Computed values

Q: What does r2SCAN+rVV10 on rescaled rev-vdW-DF2 geometries give for Al substituting for one Si atom at a depth of 5.4 Å in Sc-terminated ScSi(010) (axes c < a < b) (remark: the same calculation in rev-vdW-DF2 missed its lab check on pure metals; run without spin, though it may be magnetic)?
A: The substitutional formation energy E_form (Al supplied by solid aluminum, Si removed to solid silicon) is 0.92 eV.

Task: estimate the BEEF-vdW on rescaled rev-vdW-DF2 geometries result for substitutional Cl at a site 0.3 Å below the Ru(101̄1) surface (relaxed Cl position: off-site) (remark: the same calculation in rev-vdW-DF2 missed its lab check on pure metals).
Answer: E_f(Cl_Ru) vs. HCl(g) − 0.5 H₂(g) and solid Ru -0.37 eV and segregation energy E_seg with respect to the same type of site at a depth of 4.4 Å (negative if this site is favoured) -4.88 eV

Q: What does r2SCAN+rVV10 on rescaled rev-vdW-DF2 geometries give for Co/Si-terminated CoSi₂(110) with one Co atom 1.9 Å below the surface replaced by Al (remark: the same calculation in rev-vdW-DF2 missed its lab check on pure metals; metastable, as the impurity lies lower away from the site)?
A: The Al-on-Co substitutional formation energy E_form with chemical potentials from the elemental solids (Co ferromagnetic) is 2.23 eV and the segregation energy E_seg with respect to the same type of site at a depth of 3.8 Å (negative if this site is favoured) is -0.11 eV.

Q: What does rev-vdW-DF2 give for Sb substituting for one Ta atom at a depth of 4.2 Å in Si-terminated TaSi₂(101̄2) (remark: this method missed its lab check on pure metals; metastable, as a structure with a displaced host atom lies lower)?
A: The substitution energy E_sub with SbH₃ gas minus 3/2 H₂ as the Sb reservoir and solid Ta as the Ta reservoir is 3.64 eV.

Q: What does PBEsol on r2SCAN geometries give for amorphous W₂C with one W atom replaced by Mg (arithmetic mean over sites) (remark: not checked against measurements; a learned potential made the glass)?
A: The substitution energy relative to bulk Mg and bulk W is 0.40 eV.

Task: estimate the rev-vdW-DF2 result for gallium incorporated at one Si lattice site 5.1 Å beneath the PtSi(011) surface (Si-terminated) (lattice parameters b < a < c) (remark: this method missed its lab check on pure metals).
Answer: substitution energy E_sub with GaH₃ gas minus 3/2 H₂ as the Ga reservoir and solid Si as the Si reservoir -1.71 eV

Q: What does BEEF-vdW on rescaled rev-vdW-DF2 geometries give for Mo substituting for one Ir atom at a depth of 0.6 Å in Si-terminated IrSi(011) (lattice parameters b < a < c) (remark: the same calculation in rev-vdW-DF2 missed its lab check on pure metals)?
A: The substitutional formation energy E_form (Mo supplied by solid molybdenum, Ir removed to solid iridium) is 1.65 eV and the segregation energy E_seg with respect to the same type of site at a depth of 3.5 Å (negative if this site is favoured) is 0.31 eV.

Task: estimate the BEEF-vdW on rescaled rev-vdW-DF2 geometries result for sulfur incorporated at one Al lattice site 1.1 Å beneath the Al₃Ti(110) surface (Al-terminated) (remark: the same calculation in rev-vdW-DF2 missed its lab check on pure metals).
Answer: formation energy of substitutional S on the Al site relative to H₂S(g) − H₂(g) and Al(s) -0.17 eV and segregation energy E_seg with respect to the same type of site at a depth of 4.0 Å (negative if this site is favoured) 0.04 eV

Task: estimate the BEEF-vdW on rescaled rev-vdW-DF2 geometries result for Ru in place of one Si atom 4.5 Å below the Si-terminated hexagonal MoSi2(10-11) surface (remark: the same calculation in rev-vdW-DF2 missed its lab check on pure metals).
Answer: substitutional formation energy E_form (Ru supplied by solid ruthenium, Si removed to solid silicon) 2.11 eV

Task: estimate the BEEF-vdW on rescaled rev-vdW-DF2 geometries result for Ni/Si-terminated NiSi(111) with one Ni atom 1.7 Å below the surface replaced by Ir (lattice parameters b < a < c) (remark: the same calculation in rev-vdW-DF2 missed its lab check on pure metals).
Answer: Ir-on-Ni substitutional formation energy E_form with chemical potentials from the elemental solids (Ni ferromagnetic) -0.42 eV and segregation energy E_seg with respect to the same type of site at a depth of 4.0 Å (negative if this site is favoured) -0.08 eV

Task: estimate the BEEF-vdW on rescaled rev-vdW-DF2 geometries result for Ta substituting for one Co atom at a depth of 4.1 Å in Al/Co-terminated CoAl(110) (remark: the same calculation in rev-vdW-DF2 missed its lab check on pure metals; run without spin, though it may be magnetic).
Answer: Ta-on-Co substitutional formation energy E_form with chemical potentials from the elemental solids (Co ferromagnetic) 2.80 eV

Q: What does rev-vdW-DF2 give for substitutional Br at a site 4.1 Å below the Cu(111) surface (remark: this method missed its lab check on pure metals)?
A: The E_f(Br_Cu) vs. HBr(g) − 0.5 H₂(g) and solid Cu is 2.20 eV.

Task: estimate the BEEF-vdW on rescaled rev-vdW-DF2 geometries result for Cl in place of one Ta atom 4.6 Å below the Ta(110) surface (Cl relaxes off the site) (remark: the same calculation in rev-vdW-DF2 missed its lab check on pure metals).
Answer: E_f(Cl_Ta) vs. HCl(g) − 0.5 H₂(g) and solid Ta 2.65 eV

Q: What does r²SCAN give for Cu on Zr's site in amorphous Ru50Zr50 (mean over sites) (remark: not checked against measurements; a learned potential made the glass; only 1 site gave a value)?
A: The substitution energy relative to bulk Cu and bulk Zr is 1.81 eV.

Task: estimate the BEEF-vdW on rescaled rev-vdW-DF2 geometries result for Sb substituting for one Ni atom at a depth of 4.2 Å in Al/Ni-terminated NiAl(110) (remark: the same calculation in rev-vdW-DF2 missed its lab check on pure metals).
Answer: substitutional formation energy E_f (μ_Sb from gaseous SbH₃ minus 3/2 H₂, μ_Ni from ferromagnetic solid Ni) 2.74 eV

Task: estimate the r2SCAN+rVV10 on rescaled rev-vdW-DF2 geometries result for a substitutional Si atom in the top layer of Rh(111) (remark: the same calculation in rev-vdW-DF2 missed its lab check on pure metals; the slab may have a lower magnetic state).
Answer: substitutional formation energy E_form (Si supplied by solid silicon, Rh removed to solid rhodium) -1.93 eV and segregation energy E_seg with respect to the same type of site at a depth of 4.3 Å (negative if this site is favoured) -0.69 eV

Task: estimate the BEEF-vdW on rescaled rev-vdW-DF2 geometries result for substitutional In on one Si site 4.4 Å below the Si-terminated (112) surface of tetragonal WSi₂ (remark: the same calculation in rev-vdW-DF2 missed its lab check on pure metals).
Answer: substitution energy E_sub with InH₃ gas minus 3/2 H₂ as the In reservoir and solid Si as the Si reservoir 0.58 eV

Q: What does RPBE on rescaled rev-vdW-DF2 geometries give for Al in place of one Si atom in the top plane of the Si/Ti-terminated C54-TiSi2(131) surface (lattice constants ordered a < b < c) (remark: the same calculation in rev-vdW-DF2 missed its lab check on pure metals)?
A: The substitutional formation energy E_form (Al supplied by solid aluminum, Si removed to solid silicon) is 0.32 eV and the segregation energy E_seg with respect to the same type of site at a depth of 4.6 Å (negative if this site is favoured) is -0.07 eV.

Task: estimate the rev-vdW-DF2 result for Mg substituting for one Nb atom at a depth of 4.1 Å in Si-terminated NbSi₂(101̄2) (remark: this method missed its lab check on pure metals).
Answer: substitutional formation energy E_form (Mg supplied by solid magnesium, Nb removed to solid niobium) 2.83 eV

Q: What does RPBE on rescaled rev-vdW-DF2 geometries give for titanium incorporated at one Si lattice site 4.6 Å beneath the NiSi₂(111) surface (Si-terminated) (remark: the same calculation in rev-vdW-DF2 missed its lab check on pure metals)?
A: The substitutional formation energy E_form (Ti supplied by solid titanium, Si removed to solid silicon) is -0.51 eV.

Q: What does BEEF-vdW on rescaled rev-vdW-DF2 geometries give for Ti substituting for one Rh atom at a depth of 0.2 Å in Al/Rh-terminated RhAl(110) (remark: the same calculation in rev-vdW-DF2 missed its lab check on pure metals)?
A: The substitutional formation energy E_form (Ti supplied by solid titanium, Rh removed to solid rhodium) is 1.80 eV and the segregation energy E_seg with respect to the same type of site at a depth of 4.3 Å (negative if this site is favoured) is -0.57 eV.

Task: estimate the rev-vdW-DF2 result for substitutional Ru at a top-layer Al site of the Al-terminated Al₃Ta(110) surface (remark: this method missed its lab check on pure metals).
Answer: substitutional formation energy E_form (Ru supplied by solid ruthenium, Al removed to solid aluminum) 1.06 eV and segregation energy E_seg with respect to the same type of site at a depth of 5.3 Å (negative if this site is favoured) 0.32 eV

Q: What does r²SCAN give for amorphous W₃₆Si₁₄N₅₀ with one W atom replaced by Cu (arithmetic mean over sites) (remark: not checked against measurements; a learned potential made the glass; the glass settled further at some sites)?
A: The substitution energy relative to bulk Cu and bulk W is 0.22 eV.

Task: estimate the BEEF-vdW on rescaled rev-vdW-DF2 geometries result for N in place of one Al atom in the top plane of the Al(111) surface (N relaxes off the site) (remark: the same calculation in rev-vdW-DF2 missed its lab check on pure metals; in this small cell a structure with slid planes lies lower).
Answer: substitution energy E_sub with NH₃ gas minus 3/2 H₂ as the N reservoir and solid Al as the Al reservoir 1.05 eV and segregation energy E_seg with respect to the same type of site at a depth of 4.7 Å (negative if this site is favoured) -0.16 eV